DFT-r2SCAN run on RuIrO4 [Cmmm, No. 65], one iridium and one ruthenium atom with their lattice sites swapped, charge: 0 finished: ΔE for site exchange of a nearby atom pair = 0.09 eV
r²SCAN+U run on Ba2CoSi2O7 [P-421m], Co and Si on each other's sites, charge: 0 finished: ΔE for site exchange of a nearby atom pair = 2.46 eV
DFT-r2SCAN run on Ca5Al6O14 [Cmc21], Al and Ca on each other's sites, charge: 0 finished: ΔE for site exchange of a nearby atom pair = 2.10 eV
DFT-r2SCAN run on Pt2In3 [P-3m1], In and Pt on each other's sites, charge: 0 finished: ΔE for site exchange of a nearby atom pair = 2.43 eV
DFT-r2SCAN run on K2NiF4-type calcium orthogermanate [I4/mmm, No. 139], one calcium and one germanium atom with their lattice sites swapped, charge: 0 finished: ΔE for site exchange of a nearby atom pair = 4.55 eV
DFT-r2SCAN run on manganese monoboride (MnB) [Cmcm, No. 63], one boron and one manganese atom with their lattice sites swapped, charge: 0 (remark: ends as another defect, in which an exchanged atom lies far from the site that it was given) finished: ΔE for site exchange of a nearby atom pair = 6.16 eV
DFT-r2SCAN run on BaAuSn3 [I4mm, No. 107], one gold and one tin atom with their lattice sites swapped, charge: 0 finished: ΔE for site exchange of a nearby atom pair = 0.43 eV
DFT-r2SCAN run on Heusler ScNi2In, one indium and one scandium atom with their lattice sites swapped, charge: 0 finished: ΔE for site exchange of a nearby atom pair = 1.40 eV
DFT-r2SCAN run on LaCoGe3 [I4mm], Co and Ge on each other's sites, charge: 0 finished: ΔE for site exchange of a nearby atom pair = 1.47 eV
DFT-r2SCAN run on SrMg2Pt [Cmcm, No. 63], one magnesium and one strontium atom with their lattice sites swapped, charge: 0 finished: ΔE for site exchange of a nearby atom pair = 1.46 eV
DFT-r2SCAN run on V5Ge3 [I4/mcm, No. 140], one germanium and one vanadium atom with their lattice sites swapped, charge: 0 finished: ΔE for site exchange of a nearby atom pair = 2.88 eV
r²SCAN+rVV10 run on ordered In0.2Ga0.8Sb [R3m, No. 160], one gallium and one indium atom with their lattice sites swapped, charge: 0 finished: ΔE for site exchange of a nearby atom pair = -0.18 eV
DFT-r2SCAN run on calcium metavanadate (CaV2O6) [C2/m, No. 12], one calcium and one vanadium atom with their lattice sites swapped, charge: 0 finished: ΔE for site exchange of a nearby atom pair = 4.03 eV
DFT-r2SCAN run on Ce3In [Pm-3m, No. 221], one cerium and one indium atom with their lattice sites swapped, charge: 0 finished: ΔE for site exchange of a nearby atom pair = 1.73 eV
DFT-r2SCAN run on CaIrO3 [Cmcm], Ca and Ir on each other's sites, charge: 0 finished: ΔE for site exchange of a nearby atom pair = 4.11 eV
DFT-r2SCAN run on Nb3Se4 [P6_3/m, No. 176], one niobium and one selenium atom with their lattice sites swapped, charge: 0 (remark: ends as another defect, in which an exchanged atom lies far from the site that it was given) finished: ΔE for site exchange of a nearby atom pair = 6.74 eV
DFT-r2SCAN run on L12 Fe3Ga, one iron and one gallium atom with their lattice sites swapped, charge: 0 finished: ΔE for site exchange of a nearby atom pair = 1.33 eV
r²SCAN+U run on manganese(II) phosphate (Mn3(PO4)2) [P2_1/c, No. 14], one oxygen and one phosphorus atom with their lattice sites swapped, charge: 0 (remark: ends as another defect, in which an exchanged atom lies far from the site that it was given) finished: ΔE for site exchange of a nearby atom pair = 12.24 eV
DFT-r2SCAN run on WMo3 [R-3m], Mo and W on each other's sites, charge: 0 finished: ΔE for site exchange of a nearby atom pair = -0.01 eV
DFT-r2SCAN run on La4Si2O7Se3 [I4_1/amd, No. 141], one lanthanum and one silicon atom with their lattice sites swapped, charge: 0 (remark: ends as another defect, in which an exchanged atom lies far from the site that it was given) finished: ΔE for site exchange of a nearby atom pair = 5.48 eV
DFT-r2SCAN run on beta-gallium oxide [C2/m, No. 12], one gallium and one oxygen atom with their lattice sites swapped, charge: 0 (remark: ends as another defect, in which an exchanged atom lies far from the site that it was given) finished: ΔE for site exchange of a nearby atom pair = 12.54 eV
DFT-r2SCAN run on WP2 [Cmc21], P and W on each other's sites, charge: 0 finished: ΔE for site exchange of a nearby atom pair = 4.58 eV
DFT-r2SCAN run on Cu2Sb-type manganese aluminum germanide [P4/nmm, No. 129], one aluminum and one germanium atom with their lattice sites swapped, charge: 0 finished: ΔE for site exchange of a nearby atom pair = 0.58 eV
DFT-r2SCAN run on NdOs4Sb12 [Im-3], Nd and Sb on each other's sites, charge: 0 finished: ΔE for site exchange of a nearby atom pair = 2.79 eV
DFT-r2SCAN run on kagome iron monostannide [P6/mmm, No. 191], one iron and one tin atom with their lattice sites swapped, charge: 0 (remark: ends as another defect, in which an exchanged atom lies far from the site that it was given) finished: ΔE for site exchange of a nearby atom pair = 2.03 eV
DFT-r2SCAN run on Fe4Al3B2 [P4/mmm, No. 123], one aluminum and one iron atom with their lattice sites swapped, charge: 0 finished: ΔE for site exchange of a nearby atom pair = 1.42 eV
DFT-r2SCAN run on cubic lanthanum aluminate [Pm-3m, No. 221], one aluminum and one lanthanum atom with their lattice sites swapped, charge: 0 (remark: ends as another defect, in which an exchanged atom lies far from the site that it was given) finished: ΔE for site exchange of a nearby atom pair = 12.09 eV
DFT-r2SCAN run on η-Ti4Cu2O, one copper and one titanium atom with their lattice sites swapped, charge: 0 finished: ΔE for site exchange of a nearby atom pair = 1.22 eV
DFT-r2SCAN run on Ti4Cr2Ge5 [Ibam, No. 72], one chromium and one titanium atom with their lattice sites swapped, charge: 0 finished: ΔE for site exchange of a nearby atom pair = 0.20 eV
DFT-r2SCAN run on Cu7Ag [Fm-3m], Ag and Cu on each other's sites, charge: 0 finished: ΔE for site exchange of a nearby atom pair = -0.33 eV
DFT-r2SCAN run on A15 Cr3Ge, one chromium and one germanium atom with their lattice sites swapped, charge: 0 finished: ΔE for site exchange of a nearby atom pair = 2.03 eV
r²SCAN+rVV10 run on r-boron monosulfide [R-3m, No. 166], one boron and one sulfur atom with their lattice sites swapped, charge: 0 finished: ΔE for site exchange of a nearby atom pair = 4.79 eV